DFT results

r2SCAN meta-GGA run on FeIr2 [C2/m], (100) surface, 9.3 Å thick (remark: not the ground state) finished: net spin moment = 1.2 μB/atom
r2SCAN meta-GGA run on Tl2RuCl2Br4 [C2/m], (110) surface, 22.6 Å thick finished: net spin moment = 0.2 μB/atom
DFT (PBEsol) run on ScCo [Pm-3m], (110) surface, 10.9 Å thick finished: net spin moment = 0.0 μB/atom
r2SCAN meta-GGA run on Mn3CoSi [P213], (001) surface, 6.0 Å film finished: net spin moment = 2.7 μB/atom